DFT results

N12-SX gives RuPSe in No. 14 (at 3 GPa) a computed smallest direct gap of 1.624 eV.
PBE0 gives HfAuIn in No. 216 a computed smallest direct gap of 1.818 eV.